DFT results

Within rev-vdW-DF2, the band of the C-H stretch of CH bonded to two C and Ru (4 modes per cell) at the reacting site before the step O-Ru(EtCp)* + N2H4 → O-Ru(NHNH2)* + EtCpH (earlier: Ru(EtCp)(dmpd) binds at O-H and loses dmpd as Hdmpd; dmpd = 2,4-dimethylpentadienyl) on α-cristobalite SiO2(101) surface with 4.9 single silanol groups per nm² (cell area 1.6 nm²) (remark: not checked against measurements) is found to have an infrared intensity (per cell, field normal to the surface) of 3.1 km/mol.

The band of the bend of OH bonded to Ga and In (mixed with the bend of OH bonded to two Zn; the 4th highest in wavenumber of 4 such; 2 modes per cell) at the reacting site before the step O-SiH2(NEt2)* + H2O → O-SiH2(OH)* + HNEt2 (earlier: SiH2(NEt2)2 binds at O-H and loses NEt2 as HNEt2) on amorphous InGaZnO4 with 6.9 OH/nm² (cell area 1.2 nm²) was studied in rev-vdW-DF2 (remark: not checked against measurements; one small patch, and a learned potential made the glass), where its infrared intensity (per cell, field normal to the surface) equals 18 km/mol.

Within GGA-PBEsol, the band of the wag of NH2 bonded to Si (one mode per cell) at the reacting site before the step N-H* + SiMe3(NMe2) → N-SiMe3* + HNMe2 on amorphous Si3N4 with 4.3 NH2 and 4.3 NH per nm² (1.2 nm² cell) (remark: not checked against measurements; one small patch, and a learned potential made the glass; less sure, as it couples to atoms that were held) is found to have an infrared intensity (per cell, field normal to the surface) of 21 km/mol.

The band of the antisymmetric Hf-O stretch of O bonded to three Hf (mixed with the skeletal bend at Hf bonded to two Cl and four O; Hf-O stretch of O bonded to two Hf; one mode per cell) at the reacting site after the step O-H* + O-HfCl3* → (O)2HfCl2* + HCl (earlier: HfCl4 binds at O-H and loses Cl as HCl) on amorphous HfO2 with 6.7 OH/nm² (cell area 1.2 nm²) was studied in GGA-PBEsol (remark: not checked against measurements; one small patch, and a learned potential made the glass; the product may have lower forms), where its infrared intensity (per cell, field normal to the surface) equals 0.3 km/mol.

Within GGA-PBEsol, the band of the Si-H stretch of SiH bonded to four Si (one mode per cell) at the reacting site before the step H* + H* → H2(g) (at an adatom and the nearest rest atom (Si-H and Ge-H)) on otherwise clean Si(111)-2×2 with adatoms (cell area 1.5 nm²) (remark: not checked against measurements) is found to have an infrared intensity (per cell, field normal to the surface) of 55 km/mol.